Calculated properties

crystal & case & functional & remark & result \\
\hline
a-InGaZnO$_{4}$ obtained at a quenching rate of 270 K ps⁻¹ & O atom (of a hydroxyl; neighbours Zn at 2.08 Å (which has 5 O), Zn at 2.11 Å (4 O), In at 2.19 Å (5 O); H at 0.975 Å; 0.98 Å from the defect) at interstitial H (charge +1; as a hydroxyl; nearest metals Zn at 2.5 Å, Zn at 2.5 Å, In at 2.7 Å, Ga at 3.0 Å and Ga at 3.0 Å) & r2SCAN & such values missed their lab check; a learned potential made the glass & ¹⁷O quadrupole coupling constant (C_Q) -5.93 MHz; asymmetry parameter of the nuclear quadrupole interaction 0.49 \\
oxygen vacancy near the a-HfO$_{2}$/a-In$_{3}$GaZn$_{2}$O$_{8}$ interface & 3.4 Å deep in the a-HfO$_{2}$ layer measured from interface 1, bonded to 3 Hf & HSE06 & one site in one model; shallow levels aren't counted; the defect moves or rebonds away from this site; a lower structure may be missing & charge state stable throughout the band gap of amorphous In$_{3}$GaZn$_{2}$O$_{8}$ 2 e \\
H-covered 2×2 In$_{0.5}$Ga$_{0.5}$P(001) surface & reaction In(CH3)3(g) + H* → In(CH3)2* + CH4(g) (exchange with a surface group; the molecule's C atom bonds to the surface group's H atom, and the rest of the molecule stays on the surface) at a surface P atom, every dimer bearing a single H, lateral cell area of 1.28 nm² & HSE06-D3(BJ)//r²SCAN+rVV10 & not checked against measurements; one random arrangement of the alloy & adsorption energy of the reactant before it reacts (negative values mean binding) -1.22 eV; net reaction energy including product desorption, from separated reactants to separated products -1.46 eV; product-complex energy relative to the separated reactants (products adsorbed, not yet desorbed) -1.70 eV; E$_{des}$ of the gaseous product 0.24 eV \\
freestanding HfO$_{2}$ membrane with (111) faces and 5 cation layers, derived from the cubic Fm-3m polymorph & symmetry-restricted, without adsorbates & r²SCAN+rVV10 & this method missed its lab check; keeps its phase only while its symmetry is held & cation layer 1–2 spacing change vs. bulk (layer 1 at surface, avg. of both sides) -1.5 %; cation layer 2–3 spacing change vs. bulk (layer 1 at surface, avg. of both sides) 0.3 % \\